DFT results

## the aqueous equilibrium [CrO3(OH)]⁻ + Cl⁻ + H⁺ ⇌ [CrO3Cl]⁻ + H2O
ωB97M-V/SMD//B3LYP-D4 with no outer waters and a literature proton hydration energy results
remark: not checked against measurements, and ωB97M-V/SMD's mean absolute error on binding constants is 8.1 log units
log10(K_eq) at T = 25 °C: 6.8
Δ_rG⦵(25 °C): -39.0 kJ mol⁻¹

## aqueous equilibrium [Zr(OH)4(H2O)2] + H2NSO3⁻ + H⁺ ⇌ [Zr(H2NSO3)(OH)3(H2O)3], ligand, in any protonation state: sulfamate
ωB97M-V/SMD//B3LYP-D4 with 12 explicit outer waters plus a DLPNO-CCSD(T) correction found without them results
remark: not checked against measurements, and ωB97M-V/SMD's mean absolute error on binding constants is 1.8 log units
log10(K_eq) at T = 25 °C: 6.7

## solution-phase equilibrium H2O2 + [Zr(OH)2(H2O)6]²⁺ ⇌ [Zr(O2)(H2O)6]²⁺ + 2 H2O (solvent: water), ligand, in any protonation state: peroxide
r2SCAN-D4/SMD//B3LYP-D4 with 12 explicit outer waters results
remark: not checked against measurements, and ωB97M-V/SMD's mean absolute error on binding constants is 1.8 log units
log10(K_eq) at T = 25 °C: 6.7

## the aqueous equilibrium [MoO3(OH)]⁻ + C6H8O7 ⇌ [MoO2(C6H6O7)(OH)]⁻ + H2O, ligand, in any protonation state: citrate
ωB97M-V/SMD//B3LYP-D4 with no outer waters results
remark: not checked against measurements, and ωB97M-V/SMD's mean absolute error on binding constants is 8.1 log units
log10(K_eq) at T = 25 °C: 6.2
Δ_rG⦵(25 °C): -35.5 kJ mol⁻¹

## ligand exchange [Ti(OH)4(H2O)2] + C6H6O3 → [Ti(C6H5O3)(OH)3(H2O)] + 2 H2O in water, ligand, in any protonation state: maltolate
r2SCAN-D4/SMD//B3LYP-D4 with 12 explicit outer waters results
remark: not checked against measurements, and ωB97M-V/SMD's mean absolute error on binding constants is 1.8 log units
log10(K_eq) at T = 25 °C: 12.6

## ligand exchange [WO2(OH)2(H2O)2] + C2H5NO2 → [WO2(C2H4NO2)(OH)(H2O)] + 2 H2O in water, ligand, in any protonation state: acetohydroxamate
ωB97M-V/C-PCM//B3LYP-D4 with no outer waters results
remark: not checked against measurements, and ωB97M-V/SMD's mean absolute error on binding constants is 8.1 log units
log10(K_eq) at T = 25 °C: 8.1

## conversion of [NbO(OH)4(H2O)]⁻ to [NbOCl(OH)3(H2O)]⁻ in water that consumes one Cl⁻ and one H⁺ and releases one H2O
ωB97M-V/SMD//B3LYP-D4 with no outer waters and a literature proton hydration energy results
remark: not checked against measurements, and ωB97M-V/SMD's mean absolute error on binding constants is 8.1 log units
log10(K_eq) at T = 25 °C: 10.1
Δ_rG⦵(25 °C): -57.5 kJ mol⁻¹

## 1:1 reaction of aqueous [TiO(OH)4]²⁻ with dissolved C2H4O2 yielding [TiO(C2H3O2)(OH)3(H2O)]²⁻, ligand, in any protonation state: acetate
LC-ωPBE-D3(BJ)/SMD//B3LYP-D4 with no outer waters results
remark: not checked against measurements, and ωB97M-V/SMD's mean absolute error on binding constants is 8.1 log units
log10(K_eq) at T = 25 °C: 4.7

## ligand exchange [Ti(OH)4(H2O)2] + C2H4O2 → [Ti(C2H3O2)(OH)3(H2O)] + 2 H2O in water, ligand, in any protonation state: acetate
PBE0-D3(BJ)/SMD//B3LYP-D4 with no outer waters results
remark: not checked against measurements, and ωB97M-V/SMD's mean absolute error on binding constants is 8.1 log units
log10(K_eq) at T = 25 °C: 6.3

## ligand exchange reaction [PtCl2(OH)4]²⁻ + Cl⁻ + H⁺ → [PtCl3(OH)3]²⁻ + H2O in water
ωB97M-V/SMD//B3LYP-D4 with 12 explicit outer waters plus a DLPNO-CCSD(T) correction found without them results
remark: not checked against measurements, and ωB97M-V/SMD's mean absolute error on binding constants is 1.8 log units
log10(K_eq) at T = 25 °C: 7.5

## formation of [Ta(SO4)(OH)3(H2O)2] from [TaO(OH)3(H2O)2], HSO4⁻ and H⁺ in aqueous solution with release of H2O, ligand, in any protonation state: sulfate
LC-ωPBE-D3(BJ)/SMD//B3LYP-D4 with no outer waters and a literature proton hydration energy results
remark: not checked against measurements, and ωB97M-V/SMD's mean absolute error on binding constants is 8.1 log units
log10(K_eq) at T = 25 °C: 9.3

## aqueous equilibrium [NbO(O2)(OH)2(H2O)2]⁻ + H2O2 ⇌ [NbO(O2)2(H2O)2]⁻ + 2 H2O, ligand, in any protonation state: peroxide
r2SCAN-D4/SMD//B3LYP-D4 with 12 explicit outer waters results
remark: not checked against measurements, and ωB97M-V/SMD's mean absolute error on binding constants is 1.8 log units
log10(K_eq) at T = 25 °C: 6.3

## equilibrium in water between reactants [CrOF4(OH)]⁻ + HF and products [CrOF5]⁻ + H2O
DLPNO-CCSD(T)/CBS//B3LYP-D4 plus ωB97M-V/SMD solvation with no outer waters results
remark: not checked against measurements, and ωB97M-V/SMD's mean absolute error on binding constants is 8.1 log units; a large T1 diagnostic
log10(K_eq) at T = 25 °C: -6.3

## conversion of [TiO(OH)4]²⁻ and H3PO4 to [Ti(PO4)(OH)3(H2O)]²⁻ and H2O in the aqueous phase, ligand, in any protonation state: phosphate
DLPNO-CCSD(T)/CBS//B3LYP-D4 plus ωB97M-V/SMD solvation with no outer waters results
remark: not checked against measurements, and ωB97M-V/SMD's mean absolute error on binding constants is 8.1 log units
log10(K_eq) at T = 25 °C: 18.3

## the aqueous equilibrium [WO2F2(H2O)2] + HF ⇌ [WOF3(OH)(H2O)] + H2O
ωB97M-V/SMD//B3LYP-D4 with no outer waters results
remark: not checked against measurements, and ωB97M-V/SMD's mean absolute error on binding constants is 8.1 log units
log10(K_eq) at T = 25 °C: 3.5
Δ_rG⦵(25 °C): -20.1 kJ mol⁻¹

## aqueous-phase ligand exchange between [Si(OH)4] and HF yielding [SiF(OH)3] + H2O
r2SCAN-D4/SMD//B3LYP-D4 with 12 explicit outer waters results
remark: not checked against measurements, and ωB97M-V/SMD's mean absolute error on binding constants is 1.8 log units
log10(K_eq) at T = 25 °C: 1.5